Simulation summary

We ran r²SCAN on Zn at the Σ3 (111)[1-10] symmetric tilt grain boundary in bcc Mo (substituting for Mo, 2.91 solute atoms per nm²) and found that its closest Zn-Mo approach is 2.45 Å, its net atomic charge of the Zn solute from Bader analysis is -0.46 e and its GB expansion along the plane normal, referenced to the clean GB is -0.12 Å.